[rev-vdW-DF2//r2SCAN+rVV10] wurtzite CoO(0001) with 5.7 bridging OH per nm² (a model of cobalt's native oxide), bis(ethylcyclopentadienyl)ruthenium adsorbed on a full inhibitor layer of 3-hexyne (bound by hexyne + H* → C6H11*; 2.8 per nm²), 1.40 nm² cell (remark: not checked against measurements; this method nearly closes the oxide's gap): molecular E_ads, negative for exothermic adsorption = -0.58 eV
[transition-state theory on r2SCAN+rVV10] clean W(110), reaction Hf(NMe2)4 → C8H23HfN4* + H* (by C-H scission; Hf(NMe2)4 = tetrakis(dimethylamido)hafnium) at a full inhibitor layer of benzoic acid (bound by PhCOOH → C7H5O2* + ½ H2; 2.0 per nm²), less one molecule per cell,, 1.48 nm² cell, gas at 10 Pa (remark: not checked against measurements; assumes that the H is carried off; with estimated vibrations): log10 of the net rate per site in s⁻¹ at 150 °C, ignoring competing reactions = 4.1, log10 of the net rate per site in s⁻¹ at 250 °C, ignoring competing reactions = 4.1, log10 of the net rate per site in s⁻¹ at 350 °C, ignoring competing reactions = 4.0
[optB88-vdW//r2SCAN+rVV10] amorphous SiO2 with 4.1 OH per nm², reaction O-H* + Ni(dmap)2 → O-Ni(dmap)* + Hdmap (Ni(dmap)2 = bis(1-dimethylamino-2-propoxo)nickel), 1.45 nm² cell (remark: not checked against measurements; one patch of a glass that a learned potential made; the slab has a lower form): energy of the adsorbed products relative to the separated reactants = -1.44 eV, reaction energy to the fully separated products, referenced to the separated reactants = -0.13 eV, E_des of the gaseous product = 1.31 eV
[r2SCAN+rVV10] bare Ge(100), with buckled dimers (p(2×2)), reaction PH2(tBu) → PH2* + tBu* (PH2(tBu) = (tert-butyl)phosphine), 1.28 nm² cell (remark: this method missed its lab check on barriers; a higher saddle may lie on the way; a lower path may exist; a structure isn't fully relaxed; an approximate top, which may be no true saddle): transition-state energy relative to the adsorbed state = 1.96 eV, apparent barrier (transition state vs. separated reactants) = 0.42 eV
[rev-vdW-DF2//r2SCAN+rVV10] clean Co(0001), reaction [C2H5O]* + MoCl5 → Cl* + [C2H5O]MoCl4* at a full inhibitor layer of ethanol (bound by EtOH → C2H5O* + ½ H2; 5.4 per nm²), 1.47 nm² cell (remark: not checked against measurements; its electronic state is in doubt): energy of the adsorbed products relative to the separated reactants = -1.13 eV
[transition-state theory on r2SCAN+rVV10] amorphous Si3N4 bearing 4.3 fluorine atoms and 4.3 NH groups per square nanometer, reaction N-H* + Mo(PhEt)2 → N-Mo(PhEt)(PhEt·H)* (Mo(PhEt)2 = bis(ethylbenzene)molybdenum), 1.16 nm² cell, gas at 10 Pa (remark: this method missed its lab check on sticking probabilities; a lower path may exist; crowded by its periodic images; its edge-sharing tetrahedra may be unusually reactive; one patch of a glass that a learned potential made; the slab has a lower form; with estimated vibrations): log10 of the prefactor of the reaction from the adsorbed state in s⁻¹ at 250 °C = 11.1, common logarithm of the forward reaction rate coefficient (per second, from the adsorbed state) at 250 °C = -9.0
[rev-vdW-DF2//r2SCAN+rVV10] clean TiN (100) facet, reaction [C6H5N]H* + InCp → [C6H5N]In* + CpH (InCp = (cyclopentadienyl)indium) at a full inhibitor layer of aniline (bound by aniline → C6H6N* + ½ H2; 4.5 per nm²), less one molecule per cell,, 1.78 nm² cell (remark: not checked against measurements): apparent barrier (transition state vs. separated reactants) = 1.05 eV, energy of the adsorbed products relative to the separated reactants = 0.29 eV, reaction energy to the fully separated products, referenced to the separated reactants = 0.86 eV
[HSE06-D3(BJ)//r2SCAN+rVV10] native oxide of molybdenum, modeled as amorphous MoO3 with 4.1 OH per nm², reaction RuCp2 → C10H9Ru* + H* (by C-H scission, and then H2O leaves to the gas, taking the surface's OH with it; RuCp2 = bis(cyclopentadienyl)ruthenium), 1.46 nm² cell (remark: r2SCAN+rVV10 missed its lab check on barriers; a lower path may exist; a spin crossing wasn't calculated; a structure isn't fully relaxed; an electron probably moves on adsorption; from a constrained structure, not a true saddle; its electronic state is in doubt; one patch of a glass that a learned potential made; the adsorbed molecule is an ion; the path was followed in a higher electronic state): transition-state energy relative to the adsorbed state = 1.86 eV
[transition-state theory on rev-vdW-DF2//r2SCAN+rVV10] clean NiAl (110) facet, reaction MoCl5 → MoCl4* + Cl* at a full inhibitor layer of butanethiol (bound by BuSH → C4H9S* + ½ H2; 6.5 per nm²), 0.92 nm² cell, gas at 10 Pa (remark: not checked against measurements; a higher saddle may lie on the way; a surface atom is drawn up, over an unknown barrier; an unconfirmed saddle; the adsorbed precursor is ionized, so this holds only at about one per cell; the inhibitors move aside, over an unknown barrier; with estimated vibrations): common logarithm of the forward reaction rate coefficient (per second, from the adsorbed state) at 400 °C = -2.7
[optB88-vdW//r2SCAN+rVV10] clean Pt(111), reaction Ru(EtCp)(dmpd) → C14H19Ru* + H* (by C-H scission; Ru(EtCp)(dmpd) = (2,4-dimethylpentadienyl)(ethylcyclopentadienyl)ruthenium), 1.07 nm² cell (remark: not checked against measurements; its electronic state is in doubt): ΔE, separated reactants → adsorbed products, annealed surface = -2.35 eV
[transition-state theory on rev-vdW-DF2//r2SCAN+rVV10] a-HfO2 with a surface OH coverage of 6.7 per nm², reaction O-H* + HfCp(NMe2)3 → O-Hf(C5H5)(NMe2)2* + HNMe2 (HfCp(NMe2)3 = (cyclopentadienyl)tris(dimethylamido)hafnium) at a full inhibitor layer of 1-octanethiol (bound by OctSH + OH* → C8H17S* + H2O; 4.2 per nm²), 1.19 nm² cell, gas at 10 Pa (remark: not checked against measurements; from a constrained structure, not a true saddle; one patch of a glass that a learned potential made; the final products' energy is unknown; with estimated vibrations): log10 of the net rate per site in s⁻¹ at 150 °C, ignoring competing reactions = -155.7, log10 of the net rate per site in s⁻¹ at 250 °C, ignoring competing reactions = -127.3, log10 of the net rate per site in s⁻¹ at 350 °C, ignoring competing reactions = -108.0
[transition-state theory on r2SCAN+rVV10] clean Cu(111), triethylaluminium adsorbed on a full inhibitor layer of aniline (bound by aniline → C6H6N* + ½ H2; 5.4 per nm²), 1.48 nm² cell, gas at 10 Pa (remark: not checked against measurements; with estimated vibrations): log10(equilibrium coverage) of the molecularly adsorbed species at 250 °C, as a fraction of sites and with reactions neglected = -9.0
[transition-state theory on HSE06-D3(BJ)//r2SCAN+rVV10] a-Al2O3 with a surface OH coverage of 7.2 per nm², reaction C4H11O3Si* + H2 → Si(nBu)(OH)3 + H* at a full inhibitor layer of butyltrihydroxysilane (bound by Si(nBu)(OH)3 + OH* → SiC4H11O3* + H2O; 3.6 per nm²), 1.11 nm² cell, gas at 10 Pa (remark: r2SCAN+rVV10 missed its lab check on layers' densities and losses; one patch of a glass that a learned potential made; the slab has a lower form): Arrhenius activation energy of the reaction from the adsorbed state at 250 °C = 2.15 eV, common logarithm of the forward reaction rate coefficient (per second, from the adsorbed state) at 250 °C = -11.8, log k_b (base 10, backward reaction, s⁻¹) at 250 °C = 7.3, Arrhenius activation energy for desorption of the gaseous product at 250 °C = 1.20 eV, log10 k_des (k_des in s⁻¹) for the gaseous product at 250 °C = 8.9, log10 of the reactive sticking coefficient at 250 °C = -24.7
[r2SCAN+rVV10] bare Ru(0001), reaction HfCp2Me2 → Hf(C5H5)Me2* + C5H5* (HfCp2Me2 = bis(cyclopentadienyl)dimethylhafnium) at a full inhibitor layer of 3-hexyne (bound by hexyne → C6H9* + ½ H2; 3.2 per nm²), 1.57 nm² cell (remark: not checked against measurements; from a constrained structure, not a true saddle): apparent barrier (transition state vs. separated reactants) = 3.46 eV, transition-state energy relative to the adsorbed state = 4.14 eV
[transition-state theory on optB88-vdW//r2SCAN+rVV10] native oxide of tungsten, modeled as amorphous WO3 with 4.1 OH per nm², reaction O-[C5H13O2Si]* + HfCl4 → O-HfCl3* + [C5H13O2Si]Cl at a full inhibitor layer of trimethoxy(propyl)silane (bound by Si(nPr)(OMe)3 + H* → SiC5H13O2* + CH4O; 2.0 per nm²), 1.46 nm² cell, gas at 10 Pa (remark: not checked against measurements; from a constrained structure, not a true saddle; one patch of a glass that a learned potential made; with estimated vibrations): common logarithm of the forward reaction rate coefficient (per second, from the adsorbed state) at 250 °C = -11.8
[optB88-vdW//r2SCAN+rVV10] amorphous Si2N2O with 1.7 NH2, 3.4 OH and 3.4 NH per nm², reaction O-H* + Mo(PhEt)2 → O-Mo(PhEt)(PhEt·H)* (Mo(PhEt)2 = bis(ethylbenzene)molybdenum), 1.18 nm² cell (remark: not checked against measurements; its edge-sharing tetrahedra may be unusually reactive; one patch of a glass that a learned potential made; the slab has a lower form): energy of the adsorbed products relative to the separated reactants = -0.51 eV
[RPBE//r2SCAN+rVV10] clean Mo(110), inhibitor layer of benzenethiol (bound by PhSH → C6H5S* + ½ H2), 1.54 nm² cell (remark: r2SCAN+rVV10 missed its lab check on layers' densities and losses): reaction energy per added molecule from 0 to 0.7 per nm² = -2.66 eV
[transition-state theory on r2SCAN+rVV10] Si(110), with one H on each top Si atom, reaction Si-H* + Hf(MeCp)2Me(OMe) → Si-Hf(MeCp)2(OMe)* + CH4 (Hf(MeCp)2Me(OMe) = methoxo(methyl)bis(methylcyclopentadienyl)hafnium), 1.25 nm² cell, gas at 10 Pa (remark: this method missed its lab check on sticking probabilities): log10 of the net rate per site in s⁻¹ at 150 °C, ignoring competing reactions = -14.1, log10 of the net rate per site in s⁻¹ at 250 °C, ignoring competing reactions = -11.9, log10 of the net rate per site in s⁻¹ at 350 °C, ignoring competing reactions = -10.4, log10 of the net rate per site in s⁻¹ at 450 °C, ignoring competing reactions = -9.2
[RPBE//r2SCAN+rVV10] bare NiSi(010) surface, indexed in Pnma with b as the shortest axis, reaction Hf(NMe2)4 → C8H23HfN4* + H* (by C-H scission; Hf(NMe2)4 = tetrakis(dimethylamido)hafnium), 1.13 nm² cell (remark: not checked against measurements; the slab has a lower form): energy of the adsorbed products relative to the separated reactants = 1.07 eV
[transition-state theory on HSE06-D3(BJ)//r2SCAN+rVV10] Si0.5Ge0.5(100)-2×1 surface with one hydrogen atom bonded to each end of every dimer, reaction Ge-H* + MoF6 → Ge-F* + MoHF5, 1.22 nm² cell, gas at 10 Pa (remark: r2SCAN+rVV10 missed its lab check on sticking probabilities; a higher saddle may lie on the way; an electron probably moves on adsorption; its electronic state is in doubt; one random arrangement of the alloy; the path was followed in a higher electronic state; with estimated vibrations): log10 of the net rate per site in s⁻¹ at 150 °C, ignoring competing reactions = -4.9, log10 of the net rate per site in s⁻¹ at 250 °C, ignoring competing reactions = -3.9, log10 of the net rate per site in s⁻¹ at 350 °C, ignoring competing reactions = -3.2, log10 of the net rate per site in s⁻¹ at 450 °C, ignoring competing reactions = -2.7
[transition-state theory on ωB97M-V//r2SCAN+rVV10] 4H-SiC(0001), with one OH on each top Si atom, reaction O-H* + Hf(MeCp)2Me(OMe) → O-Hf(MeCp)2(OMe)* + CH4 (Hf(MeCp)2Me(OMe) = methoxo(methyl)bis(methylcyclopentadienyl)hafnium), 0.98 nm² cell, gas at 10 Pa (remark: r2SCAN+rVV10 missed its lab check on sticking probabilities; on the hexagonally stacked one of this polytype's two terraces; the saddle may be that of another motion): log10 of the net rate per site in s⁻¹ at 150 °C, ignoring competing reactions = -10.5, log10 of the net rate per site in s⁻¹ at 250 °C, ignoring competing reactions = -9.3, log10 of the net rate per site in s⁻¹ at 350 °C, ignoring competing reactions = -8.5, log10 of the net rate per site in s⁻¹ at 450 °C, ignoring competing reactions = -7.9
[transition-state theory on rev-vdW-DF2//r2SCAN+rVV10] amorphous InGaZnO4 with 6.9 OH per nm², reaction [C6H5N]H* + Ru(EtCp)2 → [C6H5N]Ru(EtCp)* + EtCpH (Ru(EtCp)2 = bis(ethylcyclopentadienyl)ruthenium) at a full inhibitor layer of aniline (bound by aniline + OH* → C6H6N* + H2O; 4.3 per nm²), 1.16 nm² cell, gas at 10 Pa (remark: not checked against measurements; from a constrained structure, not a true saddle; its electronic state is in doubt; one patch of a glass that a learned potential made; the slab has a lower form; with estimated vibrations): common logarithm of the forward reaction rate coefficient (per second, from the adsorbed state) at 250 °C = -45.6
[transition-state theory on r2SCAN+rVV10] rutile SnO2(110) bearing 4.7 on-top (terminal) OH and 4.7 bridging OH per square nanometre, reaction Ru(tmm)(CO)3 → Ru(tmm)(CO)2* + CO (Ru(tmm)(CO)3 = tricarbonyl(trimethylenemethane)ruthenium) at a full inhibitor layer of (dimethylamino)trimethylsilane (bound by SiMe3(NMe2) + H* → SiC3H9* + C2H7N; 2.3 per nm²), less one molecule per cell,, 1.29 nm² cell, gas at 10 Pa (remark: not checked against measurements; an unconfirmed saddle; sensitive to the slab's thickness; with estimated vibrations): Arrhenius activation energy of the reaction from the adsorbed state at 250 °C = 1.75 eV, log10 of the prefactor of the reaction from the adsorbed state in s⁻¹ at 250 °C = 13.9, common logarithm of the forward reaction rate coefficient (per second, from the adsorbed state) at 250 °C = -2.9, log k_b (base 10, backward reaction, s⁻¹) at 250 °C = 10.3, log10 of the reactive sticking coefficient at 250 °C = -14.7
[transition-state theory on HSE06-D3(BJ)//r2SCAN+rVV10] amorphous Ta2O5 at an OH density of 4.7 nm⁻², with the O-Ru(C5H5)(CO)2* product of RuCpEt(CO)2 + O-H* → O-Ru(C5H5)(CO)2* + C2H6, reaction Ru(C5H5)(CO)2* + H2 → RuH(CO)2* + CpH, 1.27 nm² cell, gas at 10 Pa (remark: not checked against measurements; a higher saddle may lie on the way; one patch of a glass that a learned potential made; other bonds change too; the slab has a lower form): log10 of the net rate per site in s⁻¹ at 150 °C, ignoring competing reactions = -12.4, log10 of the net rate per site in s⁻¹ at 250 °C, ignoring competing reactions = -9.6, log10 of the net rate per site in s⁻¹ at 350 °C, ignoring competing reactions = -7.7, log10 of the net rate per site in s⁻¹ at 450 °C, ignoring competing reactions = -6.4
[optB88-vdW//r2SCAN+rVV10] hydroxylated monoclinic ZrO2(-111), with 4.5 bridging OH per nm², carrying the product of O-H* + Ru(EtCp)(dmpd) → O-Ru(EtCp)* + Hdmpd, reaction Ru(EtCp)* + H2 → RuH* + EtCpH, 1.33 nm² cell (remark: not checked against measurements): reaction energy to the fully separated products, referenced to the separated reactants = 2.79 eV
[r2SCAN+rVV10] AlN(0001), with NH2 on three in four of the top Al atoms and NH3 on the rest, carrying the product of N-H* + Ru(EtCp)(dmpd) → N-Ru(EtCp)* + Hdmpd, H2 adsorbed, 1.00 nm² cell (remark: the polar slab has an unscreened field; the precursor's own reaction is doubtful): interatomic distance of the closest molecule–surface hydrogen–hydrogen pair = 2.58 angstrom, Bader charge of the adsorbate = 0.00 e
[transition-state theory on rev-vdW-DF2//r2SCAN+rVV10] amorphous TiO2 with 4.1 OH per nm², reaction [C5H7O2]* + TiCl4 → Cl* + [C5H7O2]TiCl3* at a full inhibitor layer of acetylacetone (enol) (bound by Hacac + OH* → C5H7O2* + H2O; 2.0 per nm²), less one molecule per cell,, 1.46 nm² cell, gas at 10 Pa (remark: not checked against measurements; from a constrained structure, not a true saddle; one patch of a glass that a learned potential made; the product can fall back, so it assumes a further step that takes 1 s; with estimated vibrations): log10 of the net rate per site in s⁻¹ at 150 °C, ignoring competing reactions = -11.0, log10 of the net rate per site in s⁻¹ at 250 °C, ignoring competing reactions = -11.5, log10 of the net rate per site in s⁻¹ at 350 °C, ignoring competing reactions = -11.8
[r2SCAN+rVV10] Cu2O(100) with 5.6 bridging OH per nm² (a model of copper's native oxide), carrying the product of O-H* + Ru(EtCp)(NC4H4) → O-Ru(EtCp)* + pyrrole, reaction Ru(EtCp)* + H2 → RuH(EtCp)* + H* (with that H on an atom that held the fragment), 1.43 nm² cell (remark: not checked against measurements; the precursor's own reaction is doubtful): energy of the adsorbed products relative to the separated reactants = 0.53 eV